- P2Se5 [Fdd2]: r²SCAN+rVV10 incompressibility 14 GPa